Computed values

Hf-doped wurtzite AlN with Hf on 6.25% of cation sites and charge-compensating vacancies on 2.08% of cation sites, (0001) film, -3% epitaxial strain, one Al44Hf3N48 SQS supercell | r2SCAN meta-GGA (remark: not checked against measurements) | piezoelectrically stiffened longitudinal sound velocity along the c axis: 10.27 km s⁻¹
gaseous CH3OSi(CH3)OSi(CH3)2OCH3 | ωB97M-V//ωB97X-D3(BJ) (remark: not checked against measurements) | adiabatic electron affinity Eea: 1.38 eV
gas-phase silylation Cu(acac)2 + Si2H6 → Cu(SiH3)(acac) + SiH3OC(CH3)(CHC(CH3)(O)), acac: acetylacetonate | PBE0-D3(BJ)//ωB97X-D3(BJ) (remark: not checked against measurements) | activation enthalpy ΔH‡ at 298 K for the doublet pathway from isolated reactants: 115.5 kJ mol⁻¹
cubic PdAl2 [#225], (111)-oriented single crystal, current direction [10-1], completely diffuse boundary scattering at the surfaces | r2SCAN + a Boltzmann size-effect model (remark: not checked against measurements; its bulk resistivity comes from a calculation that missed its lab check) | resistivity at 295 K for a film thickness of 5 nm: 15.0 μΩ·cm | resistivity at 295 K for a film thickness of 10 nm: 10.5 μΩ·cm | resistivity at 295 K for a film thickness of 20 nm: 8.23 μΩ·cm
clean TaC(100) surface, recoil ejection of C from the surface, outward normal impulse on an outermost carbon atom bound to the surface via 5 tantalum neighbors, recoil energy 9.255 eV, one trajectory in a 0.79 nm² simulation cell at 0 K | r2SCAN molecular dynamics | height of the C atom above its initial position at 4.48 fs: 0.54 Å | height of the C atom above its initial position at 9.33 fs: 1.07 Å | height of the C atom above its initial position at 13.99 fs: 1.52 Å | height of the C atom above its initial position at 20.88 fs: 2.04 Å | height of the C atom above its initial position at 29.58 fs: 2.57 Å | height of the C atom above its initial position at 38.38 fs: 3.02 Å
acetic acid adsorbed on bare bixbyite In2O3(111), coverage 0.56 per nm², intact | r2SCAN+rVV10 (remark: at best metastable, as a reacted form is lower in r2SCAN+rVV10) | E_slab+ads − E_slab − E_ads,free: -1.12 eV
C on O's site in a stack of amorphous HfO2 and amorphous SiO2 between TiN(001) electrodes with 1.7 more O per nm², at interface 1 (electrode/amorphous HfO2), 2.1 Å from the electrode's outer plane, bonded to 2 Hf and 1 Ti, 8.6×10¹³ per cm² | DFT (PBEsol) (remark: one site in one model) | electrons donated by the defect to the electrode (Bader): -0.54 | net Bader charge of the C atom: -1.52 e
Ir(111) with a quarter monolayer of O adsorbed at fcc hollows in a (2×2) pattern, C atom (in CH3AlCl; bonded to 3 H and Al, and to Ir of the surface) of reacted AlMe2Cl (split into CH3AlCl (on Ir and O) and CH3 (on O)), θ = 0.98 nm⁻² | r2SCAN+rVV10 (remark: other products may be lower) | shortest C–H bond length: 1.09 Å | longest C-H bond distance: 1.11 Å | interatomic distance between bonded C and Al atoms: 2.17 Å | C–Ir(surf) bond length: 2.18 Å | perpendicular height above the outermost heavy atom of the adsorbate-free substrate: 1.1 Å